Simulation summary

We ran r2SCAN+rVV10 on r2SCAN geometries on one impact of a neutral 25 eV Ar atom on bare Si(100), with buckled dimers (p(2×2)) (incident along the normal, aimed at a point 0.1 Å from the highest Si atom, on a line that passes 0.10 Å from Si at the top and 1.82 Å from Si 1.4 Å below the top, slab at 0 K) (remark: not checked against measurements; one trajectory, not a mean) and found that its permanent energy change of the relaxed substrate and any sputtered or scattered species at rest, referenced to the unbombarded substrate and free projectile is 3.23 eV.
When one impact of a neutral 50 eV Ar atom on adsorbate-free monoclinic HfO2(-111) (incident along the normal, aimed at a point 0.1 Å from the highest atom, which is O, on a line that passes 0.10 Å from O at the top and 1.82 Å from Hf 0.9 Å below the top, slab at 0 K) is calculated with r2SCAN (remark: not checked against measurements; one trajectory, not a mean), the permanent energy change of the relaxed substrate and any sputtered or scattered species at rest, referenced to the unbombarded substrate and free projectile is 1.41 eV.